Calculated properties

Compound & Space group & Theory & Result \\
\hline
Sr2Ni2Cu & Immm & DFT-r2SCAN & reflectance (450 nm) 49 %; reflectance (550 nm) 49 %; reflectance (633 nm) 51 %; reflectance (650 nm) 51 % \\
Rb2ThSi3O9 & P63/m & DFT-r2SCAN & mean Bader basin volume (Rb) 27.7 Å³; mean Bader basin volume (Th) 18.4 Å³; mean Bader basin volume (Si) 2.8 Å³; mean Bader basin volume (O) 18.2 Å³ \\